formula & space group & case & theory & result \\
\hline
Ti3Te2O12 & P312, trigonal & - & r²SCAN & K0 129 GPa \\
MnGaGe & P4/nmm & (100) surface & r²SCAN & surface energy per unit area 1.04 J/m² \\
Sc5AsS6(-1 1 1) & P1, triclinic & - & r²SCAN & surface energy per unit area 0.66 J/m² \\
iridium & Cm, monoclinic & spin-restricted & r²SCAN & E_f 0.22 eV/atom \\
BaFe2(P2O7)2 & P-1, triclinic & - & HSE06 & theoretical E_gap 4.16 eV \\
SrIr2O6(2-1-14) & P-31m, trigonal & - & r²SCAN & surface energy per unit area 0.92 J/m² \\
SrPbSe2 & R-3m, rhombohedral & - & r2SCAN+rVV10 & cell volume per atom 29.9 Å³/atom \\
CuBe2GaTe4 & I-4, tetragonal & hydrogen interstitial defect (H_i) & r2SCAN, against HSE06's band edges & donor ionisation energy (EC − ED) 0.88 eV; acceptor level above the VBM 0.74 eV; depth of the deepest CTL from the closest band edge 0.74 eV; E_f(H_i⁺, EF = E_VBM) 1.42 eV \\
Cu3VO4 & I-42m & compare: mixture & RPBE & V_RPBE 12.39 Å³/atom; RPBE formation energy -1.074 eV/atom \\
NaTi2N3 & P-3m1, trigonal & - & r²SCAN & modulus of rigidity (G) 109 GPa; elastic modulus (E) 268 GPa \\
Li9WN5 & I-4, tetragonal & - & r²SCAN & modulus of rigidity (G) 58 GPa; elastic modulus (E) 138 GPa \\
PbBi30TcSe40S8 & P1, triclinic & - & r2SCAN+rVV10 & ρ 7.00 g cm⁻³ \\